Compound, Symmetry, Case, Functional, Remark, Result
Zn5In2Te4Se4, C2, -, LDA, doubtful: it includes the strain energy of another functional's geometry, ΔE_mix vs. I-4m2 Zn5In2Se8 and I-4m2 Zn5In2Te8 16.23 meV atom⁻¹
α-gallium oxide, R-3c, "Au_Ga, 1/16 substitution", r2SCAN, -, total spin moment per cell 2 μ_B; highest spin moment of any atom 0.905 μ_B